We ran HSE06 hybrid DFT on the tetragonal ZrPd2Ag(110) surface [P4/mmm, No. 123] (7.3 Å slab) and found that its electronic density of states near the Fermi level (within about 0.2 eV) is 0.350 states/eV per atom.

When the trigonal Ni2ZnAl2(0001) surface [P-3m1, No. 164] (9.7 Å slab) is calculated with DFT-LDA, the electronic density of states near the Fermi level (within about 0.2 eV) is 0.456 states/eV per atom.

When the (100) surface of HfTi2Al2 [P4/mbm] (7.4 Å film) is calculated with optB88-vdW, the electronic density of states near the Fermi level (within about 0.2 eV) is 1.259 states/eV per atom.

When the tetragonal Ti5ZnSb2(100) surface [I4/mcm, No. 140] (10.4 Å slab) is calculated with SOGGA, the electronic density of states near the Fermi level (within about 0.2 eV) is 1.188 states/eV per atom.

We ran v2-sregTM on Nb2Al3 [C2/m] and found that its electronic density of states near the Fermi level (within about 0.2 eV) is 0.463 states/eV per atom.

We ran N12 on the monoclinic Pb6S5(110) surface [C2/m, No. 12] (5.9 Å slab) (remark: doubtful: the average over energy may be far from the value at the Fermi level itself, and can even change the other way) and found that its electronic density of states near the Fermi level (within about 0.2 eV) is 0.353 states/eV per atom.

When monoclinic MoReS3Te [Pm, No. 6] is calculated with r²SCAN+D3(BJ), the electronic density of states near the Fermi level (within about 0.2 eV) is 0.586 states/eV per atom.

We ran DFT (PBEsol) on the orthorhombic Nb3B4(010) surface [Immm, No. 71] (6.6 Å slab) and found that its electronic density of states near the Fermi level (within about 0.2 eV) is 0.613 states/eV per atom.